Calculated properties

According to rev-vdW-DF2, Mg3Y3CuGe2 (space group P-62m) has a DOS within ~0.4 eV of EF of 0.389 states/eV per atom. According to r2SCAN+SOC, a tin atom occupying an antimony lattice site in Hf5Ga2Sb (space group Fmmm) (substitution level 1/4) has a DOS within ~0.4 eV of EF of 0.934 states/eV per atom.